1. C10H6P4O4 (space group No. 69): HSE06+D3(BJ) (remark: doubtful: it includes the strain energy of another functional's geometry) ΔE_f -0.14 eV atom⁻¹
2. Zr4ZnC2Bi (space group No. 187): MS0 (remark: doubtful: it includes the strain energy of another functional's geometry) ΔE_f -0.64 eV atom⁻¹
3. Ni4VSi3 (space group No. 35): DFT (PBEsol) ΔE_f -0.41 eV atom⁻¹
4. delta-Ni5Ga3: DFT (PBEsol) ΔE_f -0.41 eV atom⁻¹
5. Mo2VSe2Te4 (space group No. 156): DFT-LDA (remark: doubtful: it includes the strain energy of another functional's geometry) ΔE_f -0.35 eV atom⁻¹
6. titanium(IV) sulfide (space group No. 205): rev-vdW-DF2 ΔE_f -1.18 eV atom⁻¹; vs experiment: TiS2 (hexagonal, P-3m1): formation enthalpy = -407.1 kJ/mol (298 K)
7. Co3Pd4Ni (space group Pmm2): PET-OMat-S (machine-learned potential) ΔE_f 0.05 eV atom⁻¹
8. In4AlPSb4 (space group No. 44): SCAN+rVV10 (remark: doubtful: it includes the strain energy of another functional's geometry) ΔE_f -0.17 eV atom⁻¹